Compound	Theory	Remark	Result
PdIn/InAlP₂(110)	r2SCAN with HSE06 band edges	this method failed a lab check: a barrier's change between two contacts on one III–V crystal; this method failed a lab check: a barrier's change between two nitrides or other such compounds on Si or Ge	n-type Schottky barrier height 1.24 eV; p-type Schottky barrier height 0.99 eV
Y(0001)/NaCl(110) (rock salt type)	r2SCAN+rVV10 with HSE06 band edges	-	n-type Schottky barrier height 1.24 eV
Rh₂P(111) (Fm3̄m)/La₂O₃(0001) (P3̄m1) contact	r2SCAN+rVV10 with HSE06 band edges	this method failed a lab check: a barrier's change between two metals on one substrate	n-type Schottky barrier height 2.26 eV; p-type Schottky barrier height 3.01 eV
amorphous Si0.9Hf0.1O2 on GaP	r2SCAN with hybrid band edges	a learned potential made the glass; this method failed its lab check	conduction band lineup (Si₀.₉Hf₀.₁O₂ measured from GaP) 2.762 eV; valence band lineup (GaP measured from Si₀.₉Hf₀.₁O₂) 4.133 eV
Pm-3m TiTc(110) on Fd-3m La2Zr2O7(110)	r2SCAN+rVV10 with HSE06 band edges	this method failed a lab check: a barrier's change between two metals on one substrate	n-type Schottky barrier height 1.66 eV; p-type Schottky barrier height 3.89 eV
Sm(0001) (P6₃/mmc)/BaSiN₂(010) (Cmce) contact	r2SCAN+rVV10 with HSE06 band edges	this method failed a lab check: a barrier's change between two metals on one substrate; 4f levels left out	n-type Schottky barrier height 1.69 eV; p-type Schottky barrier height 2.45 eV
Ti₅Si₄(100) (P4₁2₁2)/InGaO₃(101̄0) (P6₃/mmc) contact	r2SCAN+rVV10 with HSE06 band edges	this method failed a lab check: a barrier's change between two metals on one substrate	n-type Schottky barrier height 0.17 eV; p-type Schottky barrier height 3.13 eV
monolayer SnS2 on RuAl(110)	r2SCAN+rVV10 with HSE06 band edges	the sheet didn't stay whole; this method failed a lab check: a barrier's change between two contacts, against spectra	n-type Schottky barrier height 0.735 eV; p-type Schottky barrier height 1.728 eV